Computed values

Calculations on a free-standing 2D crystal of monoclinic TiSn2TaS8 in No. 10 (2-layer) with HSE06+D3(BJ) (remark: doubtful) yield a DOS near E_F (about ±0.2 eV) of 0.123 states/eV per atom.
Calculations on a (010)-oriented surface of orthorhombic Pt6Cu5Al in No. 65 (5.9 Å thin film) with HSE06 yield a DOS near E_F (about ±0.2 eV) of 0.394 states/eV per atom.
With PBEsol, we obtain for triclinic PdGaF6 in No. 2 a DOS near E_F (about ±0.2 eV) of 0.591 states/eV per atom, a polycrystalline shear modulus in the Voigt-Reuss-Hill approximation of 28.81 GPa, an E_VRH of 67.40 GPa, a Hill-averaged Poisson ratio of 0.170, a longitudinal wave speed c_L in a polycrystal of 3.856 km/s and a transverse wave speed c_T in a polycrystalline solid of 2.432 km/s.
With r2SCAN+SOC, we obtain for a (010)-oriented surface of orthorhombic Mg2Ir3Zn3 in No. 38 (17.8 Å thin film) a DOS near E_F (about ±0.2 eV) of 0.509 states/eV per atom.
Calculations on tetragonal SrIr2SnSb in No. 129 with HSE06 yield a DOS near E_F (about ±0.2 eV) of 0.437 states/eV per atom.
With HISS, we obtain for a (11-20)-oriented surface of trigonal Ta2TiSiC4 in No. 156 (6.5 Å thin film) a DOS near E_F (about ±0.2 eV) of 0.228 states/eV per atom.
With r2SCAN+SOC, we obtain for hexagonal CaAu2In in No. 194 a DOS near E_F (about ±0.2 eV) of 0.377 states/eV per atom.
Calculations on a (100)-oriented surface of tetragonal CaMgPt2Al in No. 119 (8.2 Å thin film) with r2SCAN (remark: doubtful) yield a DOS near E_F (about ±0.2 eV) of 0.336 states/eV per atom.
Calculations on a (110) film of ScPtAgZn (about 9 Å thick, with Au for the outermost Ag) with r2SCAN (remark: doubtful) yield a DOS near E_F (about ±0.2 eV) of 0.445 states/eV per atom.
With HSE12s, we obtain for a (110)-oriented surface of tetragonal CoPt in No. 129 (7.6 Å thin film) (remark: doubtful: the cells may be in different spin or electronic states, so their differences needn't come from the stated change) a DOS near E_F (about ±0.2 eV) of 0.342 states/eV per atom, a spin polarisation of the electronic states near the Fermi level of -11.53 % and a maximum site-projected spin moment of 2.483 Bohr magnetons.
Calculations on a (001)-oriented surface of monoclinic SrFeN2 in No. 14 (12.3 Å thin film) with PBEsol yield a DOS near E_F (about ±0.2 eV) of 0.514 states/eV per atom.
With r2SCAN+rVV10, we obtain for the (101) surface of MnFe4Ni5 in P4/m (8.9 Å film) a DOS near E_F (about ±0.2 eV) of 0.594 states/eV per atom, a spin polarisation of the electronic states near the Fermi level of -50.52 % and a maximum site-projected spin moment of 3.800 Bohr magnetons.